Simulation summary

ZrBr2Cl2 [P2/c] was studied in r2SCAN+rVV10, where its hole effective mass at 8° from [101] equals 0.61 m₀, its hole effective mass at 9° from [10−1] equals 3.0 m₀ and its m*_h,b equals 19 m₀.
FrMgNiF6 [Imma] was studied in r2SCAN+U, where its m*_h,b equals 7.0 m₀, its m_h* (∥ c) equals 10 m₀ and its hole mass along the a-axis equals 24 m₀.
KPm2AgS4 [Cmcm, no. 63] was studied in r2SCAN+rVV10, where its hole mass along the a-axis equals 0.38 m₀, its m_h* (∥ c) equals 1.4 m₀ and its m*_h,b equals 4.2 m₀.
Zr2I3Cl3 [Amm2, no. 38] was studied in r2SCAN+rVV10, where its hole mass along the a-axis equals 0.11 m₀, its m_h* (∥ c) equals 15 m₀ and its m*_h,b equals 36 m₀.